Calculated properties

According to r2SCAN, of the electrons alone, SrLaBr5 in P21/m has a double refraction of 0.080 and an optical index n of 1.858.
At the r2SCAN, from the optical spectrum level, cubic ZrBe13 in Fm-3c shows a plasma frequency of the conduction electrons of 4.28 eV.
At the DFT-r2SCAN level, rhombohedral Tl5Se3 in R-3m shows a cell volume per atom of 31.0 Å3/atom.
At the phonons alone in PBEsol, at 300 K level, cubic Li2AuSn in F-43m shows a 300 K mean free path of conduction electrons of 12.2 nm.
At the DFT-r2SCAN level, tetragonal TlGe2IBr4 in I4/mcm shows a highest hole effective mass in any crystal direction of 4.80 m0, a hole density-of-states effective mass of 5.21 m0, a splitting between the top two valence bands at the VBM of 0.30 eV and a minimum energy spacing between the highest and second-highest valence bands near the band edge of 0.00 eV.
According to DFT-r2SCAN, orthorhombic YSiH in Pnma has a cell volume per atom of 14.9 Å3/atom.
At the DFT-r2SCAN level, LiNiZrN2 in P3m1 shows a volumetric mass density of 6.00 g cm⁻³, a cohesive energy of 5.21 eV per atom and a total density of states (TDOS) at EF of 0.30 per eV per atom.
According to DFT-r2SCAN, cubic Hf2TcRh in Fm-3m has a room-temperature resistivity of 9.8 micro-ohm cm.